DFT results

Q: What does DFT-r2SCAN give for the Cu-B pair (Cu on Mo's site and interstitial B) in Mo (space group Im-3m) (108-site supercell) (remark: not checked against measurements; the interaction reaches far, so further shells and periodic images may matter)?
A: The binding energy (most stable structure identified, positive for attraction and negative for repulsion) is 1.052 eV.